Simulation summary

Ca2CrN3 (space group P-1) by MACE-MPA-0 (machine-learned potential) => bulk modulus B 81 GPa
Ba6NiAu (space group P-31c) by PET-OMat-S (machine-learned potential) => bulk modulus B 11 GPa
Ag2MgSnSTe3 (space group No. 9) by PET-OMAD-S (machine-learned potential) => bulk modulus B 37 GPa
YLa3O6 (space group No. 148) by r2SCAN => bulk modulus B 97 GPa